crystal	space group	case	method	remark	result
unsupported (001) nanosheet comprising 6 cationic layers of antipolar Pbca-ZrO₂	-	Miller indices refer to a 10.1 × 5.3 × 5.1 Å cell, 2 O per 53 Å² cell on each surface replaced by 2 F each	r2SCAN+rVV10	not checked against measurements; the bare film is only metastable	E_sub per substitution of 2 F for one O on the pristine slab, using HF and producing H₂O (negative when energetically favoured) -3.150 eV; ionization energy shift with respect to the bare film (referenced to the bulk band edge, average of both faces) 1.21 eV
monoclinic HfO₂	P2₁/c, monoclinic	(Cuᵢ + In_{Hf}) complex, charge +1, spin 1/2, about C1 symmetry, nucleus: Hf with 7 O at 2.05 to 2.22 Å and 1 Cu at 2.58 Å, 2.58 Å from the atom with the most spin	PBEsol on HSE06 geometries	hardly checked against measurements for such a metal; the isotropic part lacks core polarization	A_iso(¹⁷⁷Hf) -5.27 MHz; ¹⁷⁷Hf anisotropic hyperfine parameter b (A∥ = a + 2b) -0.23 MHz
amorphous ternary oxide containing gallium and zinc in a mole ratio of 2 to 1	-	Ga atom (bonded to 4 O; 2.34 Å from the defect) at an O vacancy (charge +2; the missing O was bonded to 2 Ga and 2 Zn; nearest metals Ga at 2.1 Å, Ga at 2.3 Å, Zn at 2.4 Å, Zn at 2.7 Å and Ga at 3.6 Å)	HSE06 on r2SCAN geometries	such values missed their lab check; a learned potential made the glass	nuclear quadrupole coupling constant C_Q of ⁷¹Ga -40.7 MHz
GaN	-	(Liᵢ + Cd_{Ga}) complex, charge +1, spin 1/2, about Cs symmetry, nucleus: Li with 3 N at 1.97 Å, 5 Ga at 2.34 to 2.41 Å and 1 Cd at 2.40 Å, part of the defect, 3.95 Å from the atom with the most spin	r2SCAN on HSE06 geometries	-	⁷Li isotropic hyperfine coupling constant -0.43 MHz; lithium-7 axial hyperfine parameter (A∥ − a_iso)/2 0.14 MHz; ⁷Li quadrupole coupling constant (QCC) -0.23 MHz; spin density integrated over the atom's Voronoi cell -0.001 electrons
4H-SiC	-	(Oᵢ + Si_{C}) complex, C_h site, net magnetic moment 0 μB at q = +2 and 1 μB at q = +1, not the lowest-energy form but a metastable one at q = +1	HISS	one charge is never the lowest (negative U)	ΔQ in the one-dimensional configuration coordinate diagram (+2/+1) 4.07 amu^½ Å; peak atomic displacement for the +2/+1 charge-state pair 0.52 angstrom
amorphous In-Ga oxide (In:Ga = 3:1)	-	12 O atoms (those within 4 Å of the defect) at interstitial H (charge -1; as H on metal; nearest metals In at 1.8 Å, Ga at 2.1 Å, In at 2.7 Å, In at 2.9 Å and In at 3.3 Å)	DFT-r2SCAN	not checked against measurements; a learned potential made the glass; usually not the lowest form at this charge; without the cell's charged background, about 0.2 eV higher per unit of positive charge	average initial-state O 1s core-level binding energy shift relative to the same atoms in the defect-free structure -0.14 eV
reaction between HCl and Sc(OH)₂(NHScF(OH)(H₂O))(H₂O) in water yielding Sc(OH)₂(NH₂)(H₂O) and ScFCl(OH)(H₂O)	-	non-ionized species at 1 mol·L⁻¹ in pure water, solvent not modeled explicitly	r2SCAN-D4/SMD//B3LYP-D4	checked against only a few measurements	ΔG at 25 °C -112.1 kJ mol⁻¹
ordered Hf₀.₅Zr₀.₅O₂	Pc, monoclinic	(Hᵢ + Mg_{Hf}) complex, polar orthorhombic phase, Hf and Zr in alternate (001) planes, charge 0, spin 1/2, about C1 symmetry, nucleus: H with 1 O at 0.98 Å, 1 Mg at 2.14 Å and 1 Zr at 2.54 Å, part of the defect, 2.98 Å from the atom with the most spin	r2SCAN on HSE06 geometries	this charge is never the stable one	isotropic hyperfine constant a of the ¹H nucleus -0.33 MHz; electron–nuclear dipolar coupling A_dip of ¹H (A∥ = A_iso + 2A_dip) 2.15 MHz; spin density integrated over the atom's Voronoi cell 0.000 electrons